DFT results

RPBE run on bulk diffusion of Ti in Mo (remark: the same calculation in r2SCAN missed its lab check) finished: Ti_Mo–V_Mo pair migration barrier = 1.32 eV